Simulation summary

[rigid-ion Morse (force field)] MgZn2O3 in Cmc21: volume = 11.8 Å³/atom